Computed values

compound & symmetry & system & theory & remark & result \\
\hline
NaBiOTe & P4/nmm, #129 & - & SevenNet-l3i5 (machine-learned potential) & - & volume 22.9 Å^3/atom \\
BAl2N3 & P63mc, #186 & - & HSE06 hybrid DFT & - & theoretical energy band gap 5.59 eV \\
KAu4In6 & P-6m2, #187 & - & r2SCAN meta-GGA & - & E_f -0.34 eV/atom \\
ordered Si2.5Ge0.5P4 & Pm, #6 & - & DFT (PBE) & - & ρ 2.566 g/cm3; mean distance to the closest neighbouring atom 2.253 Å; cell parameter a 9.650 Å; b lattice parameter 3.650 Å; unit-cell parameter c 9.676 Å; β (conventional cell) 118.9 deg \\
Li5Ta4O8 & F-43m, #216 & - & DFT (PBE) & - & E_f -1.95 eV/atom \\
AlPS4 & I222 & +0.8% biaxial strain in the (001) plane & DFT-LDA & - & total energy per atom referenced to zero strain 0.567 meV/atom; mean in-plane stress σ_∥ (positive = tensile) 0.501 GPa \\
CrMoC2 & R-3m, #166 & ε_biax = +2% in the (0001) plane, all other strains zero & DFT-LDA & - & net spin moment 0.45 μ_B/atom \\
Sb4SeTe5 & P1 & -1% biaxial strain in the (010) plane & PBE+D3(BJ) & doubtful: it relaxed to a cell whose proportions differ from the given one's by over 8% & volume 30.3 Å^3/atom \\